r2SCAN gives Ge3Si2C (P3m1) (-0.5% biaxial strain in the (10-10) plane) a calculated band-gap energy of 0.00 eV. r²SCAN-L predicts that BePbSn<sub>2</sub>Te<sub>4</sub> (P2/m, #10) has a calculated band-gap energy of 0.00 eV. SCAN predicts that LaCN<sub>2</sub>F (Cmcm, #63) has a calculated band-gap energy of 3.20 eV. HSE06 predicts that NaYO<sub>2</sub> (I4<sub>1</sub>/amd, #141) has a calculated band-gap energy of 5.99 eV.